First-principles data

r2SCAN+D4 predicts that AuSe (#12) has an interlayer slip barrier per unit area of 4.88 meV/Å^2 and a sliding energy barrier (higher value if there are two interlayer gaps) of 4.88 meV/Å^2.